Calculated properties

Pb/RuAl(110) (single adatom, bare surface); rev-vdW-DF2; distance to the nearest Ru atom (at the easiest hop's saddle): 2.57 Å; height above the clean surface's outermost atom (at the easiest hop's saddle): 2.52 Å; Bader charge (at the easiest hop's saddle): 0.39 e; magnitude of its Hirshfeld spin moment (at the easiest hop's saddle): 0.00 μB